Computed values

At the GGA-PBEsol level, cubic VBiO₃ (Pm3̄m, cubic) (remark: not the ground state) shows a volume of 11.5 Å³/atom.